| Formula | Space group | Theory | Result |
|---|---|---|---|
| WMo2Fe | Cmmm | r2SCAN | unscreened Drude plasma frequency ħω_p 5.92 eV; minimum Drude plasma frequency over polarization directions 3.13 eV; lowest-energy plasmon 16.01 eV; negative of the ratio of the real to the imaginary part of the permittivity at 633 nm 0.07; αs (opaque sample) 35 %; luminous transmittance T_lum for a 10 nm thin film 16 % |
| HfTaFe2 | P4/mmm | r2SCAN | resistivity × MFP, worst axis 13.3 ×10⁻¹⁶ Ω m² |
| MgRh6Si4 | P-6m2 | r2SCAN | electric field gradient Vzz at Mg -0.57 ×10²¹ V/m²; electric field gradient asymmetry η at the magnesium nucleus 0.00; Mg quadrupolar coupling constant CQ (absolute value) 2.74 MHz; highest Mg NQR frequency 0.821 MHz |
| Fe3 Ga16 Sc4 | No. 123 | r2SCAN | ⟨q_Bader⟩(Sc) 1.47 e; ⟨q_Bader⟩(Fe) -0.25 e; ⟨q_Bader⟩(Ga) -0.32 e |
| ZrRhIn5 | P4/mmm | r2SCAN | imaginary part of the interband dielectric function at 0.5 eV 25; imaginary part of the interband dielectric function at 0.75 eV 22; imaginary part of the interband dielectric function at 1 eV 21; imaginary part of the interband dielectric function at 1.25 eV 21; imaginary part of the interband dielectric function at 1.5 eV 23; imaginary part of the interband dielectric function at 2 eV 22 |
| Mo1 O12 Se3 Y2 | No. 2 | r2SCAN | effective mass of electrons at an angle of 14° to the crystallographic a axis 4.3 m0; electron effective mass me* (15° off the b-axis) 14 m0; me* at 12° from the ab-plane normal 27 m0 |
| S3 Zr8 | No. 12 | r2SCAN | minimum Zr–S interatomic distance 2.60 angstrom |
| Co1 K1 O8 Se2 | No. 12 | r²SCAN+U | electron density-of-states effective mass 9.7 m0; Nc at room temperature 7.6e+20 cm^-3; spacing of the two lowest conduction bands in the spin channel of the CBM 0.08 eV; hole effective mass 6.1 m0; density of states effective mass of holes 8.3 m0; Nv at room temperature 6e+20 cm^-3 |
| Ag1 Cu3 | No. 12 | r2SCAN | Fermi-level DOS projected onto Cu 3d orbitals (per eV per Cu atom) 0.097; Fermi-level DOS projected onto Ag 4d orbitals (per eV per Ag atom) 0.052 |
| Cd1 Cu2 S2 Se2 Si1 | No. 5 | r2SCAN | elastic modulus c46 -0.7 GPa |
| Ni9InSi2 | P4/mmm | r2SCAN | minimum Ni–Si interatomic distance 2.40 angstrom; nearest-neighbour Ni–Ni distance 2.43 angstrom; minimum Ni–In interatomic distance 2.51 angstrom |
| Ag1 Ga3 Mg6 | No. 11 | r2SCAN | ⟨q_Bader⟩(Mg) 1.43 e; ⟨q_Bader⟩(Ag) -2.18 e; ⟨q_Bader⟩(Ga) -2.13 e |
| Br4 Cs2 Ti1 | No. 139 | HSE06 | size of the largest magnetic moment inside any titanium atomic sphere 1.63 μ_B |
| Ba2Ag5Zn3 | P-4m2 | r2SCAN | resistivity × MFP, worst axis 30.8 ×10⁻¹⁶ Ω m² |
| cesium monosilicide | No. 142 | HSE06 | computed energy gap 1.75 eV |
| Sr2Au3Sn6 | P-62m | r2SCAN | elastic shear modulus 15.9 GPa; modulus of elasticity in tension 43.7 GPa; Poisson's ratio 0.38; ρ 8.25 g/cc; inverse volume compressibility 59.3 GPa; elastic anisotropy (universal index) 0.50 |